DFT results

Cl dopant at the O site of amorphous In-Zn-O with cation ratio In:Zn = 1:1 by HISS (remark: a learned potential made the glass; not checked against measurements; some sites trap no further electrons; some of its traps are shallow in r2SCAN, and may ionise in a larger cell) -> spread (1σ) of the +1/-1 defect transition level over sites 0.28 eV
missing oxygen atom in amorphous In-Al oxide with an In-to-Al atomic ratio of 2:1 by HSE06 hybrid DFT (remark: a learned potential made the glass; not checked against measurements; the RPA puts such levels lower in energy; leaves out sites that trap nothing; some of its traps are shallow in r2SCAN, and may ionise in a larger cell) -> spread (1σ) of the +2/0 defect transition level over sites 0.43 eV, std. dev. of ε(+2/0) across sites, each charge state taken after any hop to lower energy 0.22 eV, inter-site standard deviation of the ε(+2/0) transition level, same-site charge states 0.27 eV
missing oxygen atom in amorphous In-Ta oxide with an In-to-Ta atomic ratio of 5:1 by HISS (remark: a learned potential made the glass; not checked against measurements; single trapped electrons weren't searched, and may be lower in hybrids; some of its traps are shallow in r2SCAN, and may ionise in a larger cell; at some sites another trap is over 1 eV lower) -> spread (1σ) of the +2/0 defect transition level over sites 0.64 eV, std. dev. of ε(+2/0) across sites, each charge state taken after any hop to lower energy 0.66 eV